| Crystal | Method | d(Mg-S) to the leaving ligand in the reactant [angstrom] | Σ(Wiberg-Mayer bond orders) to the leaving ligand | Relaxed force constant of the bond that breaks [N/m] | q_Bader(LG), reactant (LG = leaving group) [e] | Electronic dissociation energy to frozen fragments [kJ mol⁻¹] |
|---|---|---|---|---|---|---|
| gas-phase reaction MgCl(SMe) → MgCl + SMe | PBE0-D3(BJ) | 2.275 | 0.51 | 170 | -0.78 | 306 |